First-principles data

r2SCAN ΔSCF predicts that a complex of substitutional Pt and substitutional Sb in diamond cubic Si (Fd-3m, #227) (charge +1, atom: Si with 1 Pt at 2.34 Å and 3 Si at 2.35 to 2.38 Å, 2.3 Å from the defect) (remark: such values missed their lab check; one k-point can split like atoms by about 0.3 eV; the frozen core may make Si's shifts 10 to 20% too large) has an initial-state term of ΔEB(Si 2p) (defective minus perfect crystal) of 0.63 eV.